CdMg3SeTe3 in Pmm2, orthorhombic
functional: GGA-PBEsol
average volume per atom: 31.8 Å^3/atom

InPS3 in C2/m, on the lattice of AgPS3
functional: mBJ
directional harmonic mean hole mass ⟨1/m_h*⟩⁻¹: 1.084 m0

Sr2HfTiO6 in I4/m, tetragonal
functional: MACE-MPA-0 (machine-learned potential)
formation energy: -3.41 eV/atom

CuSbCl2I2 in P3m1, trigonal
functional: GGA-PBEsol
calculated bandgap: 0.00 eV

willemite-II Si3N4
functional: DFT-LDA
calculated bandgap: 3.90 eV
experimental value: Si3N4 (amorphous): band gap = 5.0 eV (stoichiometric)

Ba3IrMn2O9 in R3m, rhombohedral, -4.5% (0001) biaxial strain
functional: GGA-PBE
remark: doubtful
average DOS within approximately ±0.4 eV of the Fermi level: 0.298 states/eV per atom
spin polarization near the Fermi level: -42.85 %

AgAl5S8 in F-43m, at 3 GPa
functional: PET-OMat-S+D3(BJ) (machine-learned potential)
average volume per atom: 17.6 Å^3/atom

BaTl2 in P63/mmc, hexagonal, +0.5% (0001) biaxial strain
functional: GGA-PBEsol
length of lattice vector a: 5.272 Å
unit-cell edge length c: 8.270 Å
ρ_calc: 9.112 g cm⁻³
average nearest-neighbor distance ⟨d_NN⟩: 3.250 Å
minimum first-shell distance around Ba: 3.483 Å
maximum first-shell Ba–neighbour separation r_max: 4.135 Å

ZrTiO4 in Cm, monoclinic, +1.6% strain along [010], no Poisson relaxation
functional: GGA-PBEsol
average nearest-neighbor distance ⟨d_NN⟩: 1.917 Å
minimum first-shell distance around O: 1.742 Å
maximum first-shell O–neighbour separation r_max: 2.295 Å

PbF4 in I4/mmm, tetragonal, at p = 2 GPa
functional: vdW-DF-cx
calculated minimum direct energy gap: 1.437 eV

Zn3SiS in P3m1, trigonal
functional: revPBE
average volume per atom: 20.2 Å^3/atom

ScFeCl6, 2D form
functional: HSE06 hybrid DFT
ionization energy: 8.72 eV

InTaSe4 in Cmmm, orthorhombic
functional: GGA-PBEsol
formation energy: -0.44 eV/atom

MgCaZnO3 in P3m1
functional: GGA-PBEsol
remark: doubtful
directional harmonic mean hole mass ⟨1/m_h*⟩⁻¹: 1.267 m0

Zr4Cr3N7 in C2/m, monoclinic
functional: AM05
remark: doubtful: it includes the strain energy of another functional's geometry
formation energy: -1.17 eV/atom

Ag3BO3 in R32, rhombohedral, ε_[0001] = -1.2%, uniaxial
functional: GGA-PBEsol
elastic strain energy: 0.386 meV per atom
uniaxial stress (tension positive): -0.624 GPa